Computed values

[ωB97X-D3(BJ)] reactant complex (RC) for the ligand-exchange reaction WH(O)F₃ + BH₃ → WH₂(O)F₂ + BH₂F in the gas phase, singlet: W-F distance (bond that the reaction breaks) = 1.87 Å, W-F Mayer bond order (bond that the reaction breaks) = 0.99, B-H distance (bond that the reaction breaks) = 1.25 Å, B-H Mayer bond order (bond that the reaction breaks) = 0.65, W-H distance (bond that the reaction forms) = 2.03 Å, W-H Mayer bond order (bond that the reaction forms) = 0.29
[ωB97X-D3(BJ)] protolytic elimination of HF from WF₆ + CH₃SH to form W(CH₃S)F₅ in the gas phase: W-F distance (reacting bond in the first reactant) = 1.84 Å, W-F Mayer bond order (reacting bond in the first reactant) = 1.09, Hirshfeld charge on the W in the first reactant = 0.99 e, H-S distance (reacting bond in the second reactant) = 1.34 Å, H-S Mayer bond order (reacting bond in the second reactant) = 0.98
[ωB97X-D3(BJ)] the transition state of the gas-phase protolysis WOF2I2 + HI → WOFI3 + HF, singlet path: W-F distance (breaking bond) = 2.07 Å, W-F Mayer bond order (breaking bond) = 0.56, H-I distance (breaking bond) = 1.72 Å, H-I Mayer bond order (breaking bond) = 0.73, W-I distance (forming bond) = 2.94 Å, W-I Mayer bond order (forming bond) = 0.47